DFT results

tetragonal Ba2Mg3AuSn4 in P-4m2 | r2SCAN meta-GGA | electrons per atom (filled shells, Ba 5p): 6.0 | band centre from the Fermi level (filled shells, Ba 5p): -13.82 eV | electrons per atom (filled shells, Au 5d): 9.7 | band centre from the Fermi level (filled shells, Au 5d): -4.32 eV | electrons per atom (filled shells, Sn 5s): 1.7 | band centre from the Fermi level (filled shells, Sn 5s): -7.18 eV
cubic Zr3SnO8 in P-43m | r2SCAN meta-GGA | electrons per atom (filled shells, O 2p): 5.0 | band centre from the valence band top (filled shells, O 2p): -2.12 eV
monoclinic Sc2NiPtAs2 in Pm | r2SCAN meta-GGA | electrons per atom (filled shells, As 4s): 1.6 | band centre from the valence band top (filled shells, As 4s): -12.00 eV | electrons per atom (filled shells, As 4p): 4.0 | band centre from the valence band top (filled shells, As 4p): -4.03 eV
orthorhombic Ca2Au3Al4Ge2 in Cmmm | r2SCAN meta-GGA | electrons per atom (filled shells, Ge 4p): 3.3 | band centre from the Fermi level (filled shells, Ge 4p): -3.09 eV
cubic Ca12Ag6Sn in Im-3 | r2SCAN meta-GGA | electrons per atom (filled shells, Ag 4d): 9.9 | band centre from the Fermi level (filled shells, Ag 4d): -5.13 eV | electrons per atom (filled shells, Sn 5s): 1.8 | band centre from the Fermi level (filled shells, Sn 5s): -7.00 eV | electrons per atom (filled shells, Sn 5p): 4.5 | band centre from the Fermi level (filled shells, Sn 5p): -1.65 eV
monoclinic Rb2PbCeS4 in P2/m | r2SCAN+rVV10 | electrons per atom (filled shells, Ce 4f): 1.0 | band centre from the valence band top (filled shells, Ce 4f): -1.14 eV | electrons per atom (filled shells, S 3p): 4.8 | band centre from the valence band top (filled shells, S 3p): -1.81 eV
trigonal SrLaPt2As2 in P-3m1 | r2SCAN meta-GGA | electrons per atom (filled shells, As 4s): 1.6 | band centre from the Fermi level (filled shells, As 4s): -11.26 eV | electrons per atom (filled shells, As 4p): 3.9 | band centre from the Fermi level (filled shells, As 4p): -3.17 eV
rhombohedral ordered RaTe0.5Se0.5 in R-3m | r2SCAN+rVV10 | electrons per atom (filled shells, Te 5s): 1.9 | band centre from the valence band top (filled shells, Te 5s): -9.07 eV | electrons per atom (filled shells, Te 5p): 5.4 | band centre from the valence band top (filled shells, Te 5p): -0.68 eV | electrons per atom (filled shells, Se 4p): 5.5 | band centre from the valence band top (filled shells, Se 4p): -1.05 eV
Sc5Co2Al4 in Pbam | r2SCAN meta-GGA | electrons per atom (filled shells, Sc 3d): 1.9 | band centre from the Fermi level (filled shells, Sc 3d): -1.67 eV | electrons per atom (filled shells, Co 3d): 7.9 | band centre from the Fermi level (filled shells, Co 3d): -1.64 eV | electrons per atom (filled shells, Al 3p): 2.5 | band centre from the Fermi level (filled shells, Al 3p): -2.36 eV
monoclinic Ca3AlP3 in P2_1/c | r2SCAN meta-GGA | electrons per atom (filled shells, Al 3p): 2.0 | electrons per atom (filled shells, P 3p): 4.7 | band centre from the valence band top (filled shells, P 3p): -1.60 eV
orthorhombic MgGaAl in Pnma | r2SCAN meta-GGA | electrons per atom (filled shells, Ga 4s): 1.2 | band centre from the Fermi level (filled shells, Ga 4s): -6.74 eV | electrons per atom (filled shells, Ga 4p): 3.0 | band centre from the Fermi level (filled shells, Ga 4p): -3.19 eV | electrons per atom (filled shells, Al 3p): 2.3 | band centre from the Fermi level (filled shells, Al 3p): -4.30 eV
rhombohedral Ti8C3ON3 in R-3m | r2SCAN meta-GGA | electrons per atom (filled shells, N 2p): 4.2 | band centre from the Fermi level (filled shells, N 2p): -5.25 eV
monoclinic RbCuCoSe3 in P2_1/m | r2SCAN meta-GGA | electrons per atom (filled shells, Rb 4p): 6.0 | band centre from the Fermi level (filled shells, Rb 4p): -11.61 eV | electrons per atom (filled shells, Cu 3d): 9.6 | band centre from the Fermi level (filled shells, Cu 3d): -2.60 eV | electrons per atom (filled shells, Co 3d): 7.7 | band centre from the Fermi level (filled shells, Co 3d): -1.62 eV
orthorhombic Y3ONTe2 in Pnma | r2SCAN meta-GGA | electrons per atom (filled shells, Y 4d): 1.6 | band centre from the valence band top (filled shells, Y 4d): -2.83 eV | electrons per atom (filled shells, O 2p): 4.9 | band centre from the valence band top (filled shells, O 2p): -3.93 eV | electrons per atom (filled shells, N 2p): 4.1 | band centre from the valence band top (filled shells, N 2p): -1.94 eV
Tutton salt K2Mg(SeO4)2·6H2O | r2SCAN meta-GGA | electrons per atom (filled shells, O 2p): 5.0 | band centre from the valence band top (filled shells, O 2p): -2.27 eV
K2Ag2NpTe4 in C2/m | r2SCAN+rVV10 | electrons per atom (filled shells, K 3p): 6.0 | band centre from the valence band top (filled shells, K 3p): -14.25 eV | electrons per atom (filled shells, Ag 4d): 9.9 | band centre from the valence band top (filled shells, Ag 4d): -4.15 eV | electrons per atom (filled shells, Np 6d): 2.4 | electrons per atom (filled shells, Np 5f): 4.0
orthorhombic BaAg2Ga5 in Immm | r2SCAN meta-GGA | electrons per atom (filled shells, Ba 5p): 5.9 | band centre from the Fermi level (filled shells, Ba 5p): -13.70 eV | electrons per atom (filled shells, Ag 4d): 9.7 | band centre from the Fermi level (filled shells, Ag 4d): -5.48 eV | electrons per atom (filled shells, Ga 4s): 1.3 | band centre from the Fermi level (filled shells, Ga 4s): -5.92 eV
tetragonal Ba2ZnIn in P4/mmm | r2SCAN meta-GGA | electrons per atom (filled shells, In 5p): 3.1 | band centre from the Fermi level (filled shells, In 5p): -0.91 eV
orthorhombic IO2F (iodine dioxide fluoride) in P2_12_12_1 | r2SCAN+rVV10 | electrons per atom (filled shells, I 5p): 2.1 | band centre from the valence band top (filled shells, I 5p): -5.18 eV | electrons per atom (filled shells, O 2p): 4.8 | band centre from the valence band top (filled shells, O 2p): -2.11 eV | electrons per atom (filled shells, F 2p): 5.5 | band centre from the valence band top (filled shells, F 2p): -3.46 eV
hexagonal Ta2Co3Ge in P6_3/mmc | r2SCAN meta-GGA | electrons per atom (filled shells, Ge 4p): 3.2 | band centre from the Fermi level (filled shells, Ge 4p): -4.67 eV
tetragonal BaIrAgGe in P4/nmm | r2SCAN meta-GGA | electrons per atom (filled shells, Ba 5p): 6.0 | band centre from the Fermi level (filled shells, Ba 5p): -14.19 eV | electrons per atom (filled shells, Ir 5d): 8.1 | band centre from the Fermi level (filled shells, Ir 5d): -3.07 eV | electrons per atom (filled shells, Ag 4d): 9.9 | band centre from the Fermi level (filled shells, Ag 4d): -4.76 eV
monoclinic YNi3CuAl in P2/m | r2SCAN meta-GGA | electrons per atom (filled shells, Al 3p): 2.5 | band centre from the Fermi level (filled shells, Al 3p): -3.58 eV
MoPd4Pt in P2/m | r2SCAN meta-GGA | electrons per atom (filled shells, Mo 4d): 5.0 | band centre from the Fermi level (filled shells, Mo 4d): -3.02 eV | electrons per atom (filled shells, Pd 4d): 9.2 | band centre from the Fermi level (filled shells, Pd 4d): -2.93 eV | electrons per atom (filled shells, Pt 5d): 8.9 | band centre from the Fermi level (filled shells, Pt 5d): -3.77 eV
monoclinic Ba2GeF8 in C2/m | r2SCAN meta-GGA | electrons per atom (filled shells, Ba 5p): 5.9 | band centre from the valence band top (filled shells, Ba 5p): -8.50 eV | electrons per atom (filled shells, Ge 4s): 0.5 | band centre from the valence band top (filled shells, Ge 4s): -6.64 eV | electrons per atom (filled shells, Ge 4p): 0.7 | band centre from the valence band top (filled shells, Ge 4p): -4.05 eV
monoclinic Ca4YbO(BO3)3 in Cm | r2SCAN meta-GGA | electrons per atom (filled shells, Yb 5d): 1.2 | band centre from the valence band top (filled shells, Yb 5d): -2.82 eV | electrons per atom (filled shells, Yb 4f): 13 | band centre from the valence band top (filled shells, Yb 4f): -1.34 eV | electrons per atom (filled shells, B 2p): 1.1 | band centre from the valence band top (filled shells, B 2p): -4.51 eV
HfCrGe in I4/mmm | r2SCAN meta-GGA | electrons per atom (filled shells, Ge 4p): 3.2 | band centre from the Fermi level (filled shells, Ge 4p): -3.48 eV
tetragonal TiNbCu2Ge4 in P4mm | r2SCAN meta-GGA | electrons per atom (filled shells, Ge 4s): 1.4 | band centre from the Fermi level (filled shells, Ge 4s): -9.13 eV | electrons per atom (filled shells, Ge 4p): 2.9 | band centre from the Fermi level (filled shells, Ge 4p): -3.78 eV
monoclinic NaAgBiCl5 in C2/c | r2SCAN+rVV10 | electrons per atom (filled shells, Ag 4d): 9.9 | band centre from the valence band top (filled shells, Ag 4d): -1.48 eV | electrons per atom (filled shells, Bi 6s): 2.0 | band centre from the valence band top (filled shells, Bi 6s): -9.31 eV | electrons per atom (filled shells, Bi 6p): 1.8 | electrons per atom (filled shells, Cl 3p): 5.5
rhombohedral YSc2Rh9 in R-3m | r2SCAN meta-GGA | electrons per atom (filled shells, Y 4d): 1.9 | band centre from the Fermi level (filled shells, Y 4d): -2.63 eV | electrons per atom (filled shells, Sc 3d): 1.7 | band centre from the Fermi level (filled shells, Sc 3d): -2.14 eV | electrons per atom (filled shells, Rh 4d): 8.3 | band centre from the Fermi level (filled shells, Rh 4d): -2.70 eV
monoclinic Na2TlCeSe4 in P2/m | r2SCAN+rVV10 | electrons per atom (filled shells, Se 4p): 4.7 | band centre from the Fermi level (filled shells, Se 4p): -2.25 eV
Co10GeB3 in Fm-3m | r2SCAN meta-GGA | electrons per atom (filled shells, B 2p): 2.8 | band centre from the Fermi level (filled shells, B 2p): -4.67 eV
monoclinic CoP4 (cobalt tetraphosphide) in P2_1/c | r2SCAN meta-GGA | electrons per atom (filled shells, Co 3d): 7.9 | band centre from the Fermi level (filled shells, Co 3d): -2.57 eV | electrons per atom (filled shells, P 3p): 3.4 | band centre from the Fermi level (filled shells, P 3p): -5.36 eV